{"formula": "Ni₃Pd", "sg": "#139", "xc": "DFT (r2SCAN)", "near-Fermi-level density of states (DOS, window half-width ≈ 0.2 eV) [states/eV per atom]": 1.272, "average band velocity magnitude at E_F [10⁵ m/s]": 2.803, "spin polarisation near the Fermi level [%]": -78.33, "maximum site-projected spin moment [μB]": 0.858}
{"formula": "Mg3Zn4O7", "sg": "R3m", "case": "+1% biaxial strain in the (0001) plane", "xc": "DFT-PBEsol", "remark": "doubtful", "average ε_∞": 4.155, "directionally averaged long-wavelength refractive index": 2.038}
{"formula": "HfPdCuSn", "sg": "#216", "xc": "DFT (LDA)", "bulk modulus [GPa]": 173}
{"formula": "CaPdAl6", "sg": "P4/mmm", "xc": "SG4", "volume [Å^3/atom]": 19.1}
{"formula": "CuAl2-type CuIn₂", "xc": "DFT-PBEsol", "lowest Γ-point phonon frequency excluding acoustic modes (imaginary reported as negative) [cm-1]": 72.64}
{"formula": "ordered Zn₀.₇₅Cd₀.₂₅Sn₂", "sg": "#221", "xc": "DFT (r2SCAN)", "volume [Å^3/atom]": 25.8}
{"formula": "LaAlSeS", "sg": "#6", "case": "(001) biaxial strain, ε = +0.8%", "xc": "PET-OMAD-S (machine-learned potential)", "volume [Å^3/atom]": 23.4}
{"formula": "W₂AuPd₃", "sg": "#25", "case": "uniaxial strain ∥ [001]: +0.8%", "xc": "EAM (force field)", "volume [Å^3/atom]": 16.5}